crystal	symmetry	case	theory	result	experiment
Ga₂SeTe₂	Imm2, #44	(001)-plane biaxial strain: +3%	DFT (r2SCAN)	ΔE vs. the undeformed cell 10.36 meV atom⁻¹; half-trace of the in-plane stress tensor (compression negative) 1.731 GPa	-
kesterite CZGeS	-	(100)-plane biaxial strain: +2%	r2SCAN+rVV10	ΔE vs. the undeformed cell 4.493 meV atom⁻¹; half-trace of the in-plane stress tensor (compression negative) 1.946 GPa	-
LaV₂Si₂C	P4/mmm, #123	at the lattice parameters of LaMo₂Si₂C	DFT (r2SCAN)	phonon-limited basal-plane resistivity at 300 K 65.77 μΩ-cm; ρ_c (phonon-limited, 300 K) 59.45 μΩ-cm; λ_ep 0.317; electronic mean free path at T = 300 K 4.972 nm	-
tantalum disilicide	Cmcm, #63	-	r2SCAN+D3(BJ)	formation energy -0.30 eV per atom	TaSi2 (P6222): formation enthalpy -116 kJ/mol, or -0.401 eV/atom (298.15 K)
LiTaO₂	P6₃/mmc, #194	-	WC	calculated direct gap E_g,dir 1.961 eV	-
KRh2P2	I4/mmm	-	hybrid DFT (HSE06)	formation energy -0.89 eV per atom	-
Cs₂KH₆N₃	Cm, #8	-	HISS+SOC	frequency of the highest optical mode at Γ in the computed cell 3589 cm-1	-
InTi2C	R3m	on the lattice of MgTi2C	rev-vdW-DF2	calculated band gap 0.00 eV	unstrained InTi2C (P63/mmc): band gap 0 eV (a metal, no gap)